[HSE06-D3//r2SCAN+rVV10] Ti(OEt)4 adsorbed on α-cristobalite SiO2(101) with 4.9 single silanols per nm², coverage 0.61 per nm², intact (remark: the same calculation in r2SCAN+rVV10 missed its lab check; counts from the monomer, though the vapour can be largely dimers): ΔE_ads (negative means binding) = -1.41 eV
[r2SCAN meta-GGA] amorphous InGaZnO4 (cooled at 270 K/ps), Ga atom (neighbours O at 1.82, 1.84 and 1.88 Å; nearest metal Zn at 3.00 Å; 1.6 Å from the defect) with the most spin in its sphere at an O vacancy (charge +1; the missing O was bonded to 1 Ga and 2 Zn; nearest metals Ga at 1.6 Å, Zn at 2.0 Å, Zn at 2.4 Å, Ga at 2.7 Å and Ga at 2.7 Å) (remark: not checked against measurements; a learned potential made the glass; this method's Ga and In couplings were 30 to 70% too small in two measured radicals; the isotropic part lacks core polarization; this form is never the stable one in HSE06): isotropic component of the ⁶⁹Ga hyperfine coupling tensor = 1960 MHz, ⁶⁹Ga principal hyperfine coupling (smallest in magnitude) = 1893 MHz, gallium-69 principal hyperfine parameter A of intermediate magnitude = 1894 MHz, principal ⁶⁹Ga HFCC (largest in magnitude) = 2094 MHz